First-principles data

Task: estimate the RPBE result for a single W adatom at a B step (with a triangular microfacet) of Zr(0001) (remark: the same calculation in r2SCAN+rVV10 missed its lab check on barriers; the adatom is metastable, as it's lower once it enters or rearranges the surface; it may sink or react before it hops; the program warned about an electronic state; the slab's magnetism may be an artefact).
Answer: energy barrier for adatom hops across the upper terrace 0.221 eV, ledge diffusion barrier, hopping at the foot of the step 0.194 eV, step-descent barrier by hopping, from the upper step edge 2.151 eV, ESB for a descending hop (descent transition state relative to terrace transition state) 0.561 eV, step-down diffusion barrier via atomic exchange, relative to the upper-edge site 0.098 eV and Schwoebel barrier for exchange at the step edge (descent saddle less terrace saddle) -1.492 eV

Task: estimate the DFT (PBEsol) result for a single Mg adatom at a B step (with a triangular microfacet) of Ir(111) (remark: the same calculation in r2SCAN+rVV10 missed its lab check on barriers).
Answer: energy barrier for adatom hops across the upper terrace 0.126 eV, ledge diffusion barrier, hopping at the foot of the step 0.286 eV, step-descent barrier by hopping, from the upper step edge 0.392 eV and ESB for a descending hop (descent transition state relative to terrace transition state) 0.315 eV

Task: estimate the RPBE result for an isolated Au adatom at the B-type step (triangular microfacet) on Re(0001) (remark: the same calculation in r2SCAN+rVV10 missed its lab check on barriers).
Answer: energy barrier for adatom hops across the upper terrace 0.146 eV, ledge diffusion barrier, hopping at the foot of the step 0.426 eV, step-descent barrier by hopping, from the upper step edge 0.144 eV and ESB for a descending hop (descent transition state relative to terrace transition state) -0.083 eV

Q: What does r²SCAN+rVV10 give for a single Pt atom adsorbed at an A-type, square-microfaceted step of Ti(0001) (remark: this method missed its lab check on barriers; the search for paths was incomplete)?
A: The energy barrier for adatom hops across the upper terrace is 0.197 eV, the ledge diffusion barrier, hopping at the foot of the step is 0.489 eV, the step-descent barrier by hopping, from the upper step edge is 1.263 eV, the ESB for a descending hop (descent transition state relative to terrace transition state) is 1.003 eV, the step-down diffusion barrier via atomic exchange, relative to the upper-edge site is 0.316 eV and the Schwoebel barrier for exchange at the step edge (descent saddle less terrace saddle) is 0.056 eV.

Q: What does RPBE give for a single Al atom adsorbed at an A-type, square-microfaceted step of Pd(111) (remark: the same calculation in r2SCAN+rVV10 missed its lab check on barriers; the adatom is metastable, as it's lower once it enters or rearranges the surface; the slab's magnetism may be an artefact)?
A: The energy barrier for adatom hops across the upper terrace is 0.148 eV, the ledge diffusion barrier, hopping at the foot of the step is 0.590 eV, the step-descent barrier by hopping, from the upper step edge is 0.551 eV, the ESB for a descending hop (descent transition state relative to terrace transition state) is 0.477 eV, the step-down diffusion barrier via atomic exchange, relative to the upper-edge site is 0.053 eV and the Schwoebel barrier for exchange at the step edge (descent saddle less terrace saddle) is -0.021 eV.

Task: estimate the RPBE result for a single Mn adatom at an A step (with a square microfacet) of Pt(111) (remark: the same calculation in r2SCAN+rVV10 missed its lab check on barriers).
Answer: energy barrier for adatom hops across the upper terrace 0.148 eV, ledge diffusion barrier, hopping at the foot of the step 0.538 eV, step-descent barrier by hopping, from the upper step edge 0.338 eV, ESB for a descending hop (descent transition state relative to terrace transition state) 0.193 eV, step-down diffusion barrier via atomic exchange, relative to the upper-edge site 0.378 eV and Schwoebel barrier for exchange at the step edge (descent saddle less terrace saddle) 0.233 eV

Q: What does DFT (PBEsol) give for a single Au adatom at an A step (with a square microfacet) of Hf(0001) (remark: the same calculation in r2SCAN+rVV10 missed its lab check on barriers)?
A: The energy barrier for adatom hops across the upper terrace is 0.253 eV, the ledge diffusion barrier, hopping at the foot of the step is 0.471 eV, the step-descent barrier by hopping, from the upper step edge is 0.542 eV, the ESB for a descending hop (descent transition state relative to terrace transition state) is 0.491 eV, the step-down diffusion barrier via atomic exchange, relative to the upper-edge site is 0.785 eV and the Schwoebel barrier for exchange at the step edge (descent saddle less terrace saddle) is 0.734 eV.

Task: estimate the RPBE result for a single Pt adatom at a B step (with a triangular microfacet) of Al(111) (remark: the same calculation in r2SCAN+rVV10 missed its lab check on barriers; the adatom is metastable, as it's lower once it enters or rearranges the surface).
Answer: energy barrier for adatom hops across the upper terrace 0.115 eV, ledge diffusion barrier, hopping at the foot of the step 0.517 eV, step-descent barrier by hopping, from the upper step edge 0.589 eV, ESB for a descending hop (descent transition state relative to terrace transition state) 0.422 eV, step-down diffusion barrier via atomic exchange, relative to the upper-edge site 0.078 eV and Schwoebel barrier for exchange at the step edge (descent saddle less terrace saddle) -0.089 eV

Task: estimate the RPBE result for a single Zr atom adsorbed at an A-type, square-microfaceted step of Rh(111) (remark: the same calculation in r2SCAN+rVV10 missed its lab check on barriers).
Answer: energy barrier for adatom hops across the upper terrace 0.269 eV, ledge diffusion barrier, hopping at the foot of the step 0.375 eV, step-descent barrier by hopping, from the upper step edge 0.779 eV, ESB for a descending hop (descent transition state relative to terrace transition state) 0.821 eV, step-down diffusion barrier via atomic exchange, relative to the upper-edge site 0.313 eV and Schwoebel barrier for exchange at the step edge (descent saddle less terrace saddle) 0.354 eV